DFT results

crystal; space group; system; method; calculated E_g [eV]; measured
orthorhombic KTlCu2Cl4; I222; (010) surface plane, d_slab = 11.0 Å; HSE; 4.17; -
CoSe2; Fd-3m; (001) surface, 9.6 Å film; r²SCAN; 0.00; bulk CoSe2 (pyrite, Pa-3): band gap 0 eV (a metal, no gap)
orthorhombic BaLaNO; Pca21; -; optB88-vdW; 1.03; -
lisiguangite (CuPtBiS3); -; -; vdW-DF2; 0.63; -